Computed values

## Ag3Au12Mn (P4/mmm, tetragonal)
DFT (PBEsol) results
spin polarisation near the Fermi level: -11.57 %
largest local spin magnetic moment μ_spin: 4.171 μB

## AlAg3Cu2Co2 (P4mm, tetragonal)
BEEF-vdW results
remark: doubtful
spin polarisation near the Fermi level: -35.10 %

## Rh2Ni2AsP (P4mm), neutral Rh-on-As antisite, 24-atom cell
OFR2 results
spin polarisation near the Fermi level: -7.56 %
net magnetic moment of the simulation cell (spin only): 2.994 μB
largest local spin magnetic moment μ_spin: 0.986 μB

## Suzuki-type FeLi6Cl8, bromine substitutional on chlorine (Br_{Cl}) (6-fold site), 12.5% Br substitution
SCAN+rVV10 results
spin polarisation near the Fermi level: -100 %
net magnetic moment of the simulation cell (spin only): 4 μB
largest local spin magnetic moment μ_spin: 3.604 μB

## Fe4CoPt2Ni (P4mm), (110) surface, 5.7 Å film
HSE06 hybrid DFT results
remark: doubtful
spin polarisation near the Fermi level: -7.53 %

## Cu2AgCo3 (P3m1, trigonal), (11-20) surface plane, 3.8-Å-thick slab
r2SCAN meta-GGA results
remark: doubtful
spin polarisation near the Fermi level: -41.07 %

## GaRh2Mn (Fm-3m, cubic), (110) surface plane, 6.3-Å-thick slab
r2SCAN+rVV10 results
remark: doubtful
spin polarisation near the Fermi level: 47.99 %

## Cu4Ni4Rh (I4/mmm, tetragonal), (001) surface plane, 7.0-Å-thick slab
WC results
remark: doubtful
spin polarisation near the Fermi level: -31.58 %

## RhSc4Mg3 (P4/mmm, tetragonal), (110) surface plane, 6.9-Å-thick slab
HSE06 hybrid DFT results
remark: doubtful
spin polarisation near the Fermi level: 7.56 %
largest local spin magnetic moment μ_spin: 0.273 μB

## Ni4Rh5 (I4/mmm, tetragonal), (001) surface plane, 3.6-Å-thick slab
r2SCAN meta-GGA results
spin polarisation near the Fermi level: -43.82 %
largest local spin magnetic moment μ_spin: 1.069 μB

## GeTiTe3 (R-3, rhombohedral)
MS-PBEl results
remark: doubtful
spin polarisation near the Fermi level: 66.56 %

## NiPt6W (P4/mmm, tetragonal)
r2SCAN meta-GGA results
remark: doubtful
spin polarisation near the Fermi level: -25.55 %
largest local spin magnetic moment μ_spin: 0.963 μB